Simulation summary

the Hf3Pt2NiAl3 (10-10) surface [P-62m, No. 189] (6.1-Å-thick slab) was studied in MACE-MPA-0 (machine-learned potential), where its surface energy per unit area equals 1.9 J/m².